formula, functional, remark, result
RhSb/ZnO(0001̄), r2SCAN with HSE06 band edges, this method failed its lab check, electron barrier height 0.67 eV; hole barrier height 1.83 eV
CuAu(101) deposited on tungsten carbide-structured TaN(101̄0), r2SCAN+rVV10, -, work of separation 1.69 J m-2; Wad (capped at 2γ_metal) 1.69 J m-2; contact angle (CA) 79 deg; interface spacing 2.05 Å
P4/mbm Mo3B2(100) on P42/mnm MnF2(101), r2SCAN+rVV10, this method failed a lab check: work of separation, work of separation 1.31 J m-2
La₂Ni₃/CdSe(101̄0), r2SCAN with HSE06 band edges, this method failed its lab check, electron barrier height -0.38 eV; hole barrier height 1.79 eV
Cu₃Sn(100) deposited on Ba₂MgWO₆(111), r2SCAN+rVV10 with HSE06 band edges, this method failed a lab check: a barrier's change between two metals on one substrate, electron barrier height 1.16 eV; hole barrier height 3.12 eV
NiGe(101)/VNi₃(101) junction, r2SCAN+rVV10, -, work of separation 5.00 J m-2; closest atomic contact across the interface 2.21 Å; CPD -0.05 eV
"crystalline Zr on a HfSiO₄ substrate, with 7 interfacial O atoms per nm²", r2SCAN with HSE06 band edges, a learned potential made the glass; doubtful, hole barrier height 4.81 eV
CoSi₂(110)/cubic LaAlO₃(110) junction, r2SCAN+rVV10, this method failed a lab check: work of separation, work of separation 1.85 J m-2
Ni₃Ti on a SiO₂ substrate, r2SCAN with HSE06 band edges, a learned potential made the glass; doubtful, hole barrier height 5.14 eV
NiAs(101̄0)/ZrTe(101̄0) junction, r2SCAN+rVV10, -, work of separation 0.38 J m-2; closest atomic contact across the interface 2.97 Å; CPD 0.39 eV
NiAl(110) deposited on Nb-terminated NbB₂(0001), r2SCAN+rVV10, -, work of separation 4.38 J m-2; Wad (capped at 2γ_metal) 4.00 J m-2; contact angle (CA) 0 deg; interface spacing 2.13 Å
Zn(0001) on Pb-ended PbTiO3(100) (tetragonal perovskite structure), r2SCAN+rVV10, this method failed its lab check, work of separation 0.66 J m-2; Wad (capped at 2γ_metal) 0.66 J m-2; contact angle (CA) 82 deg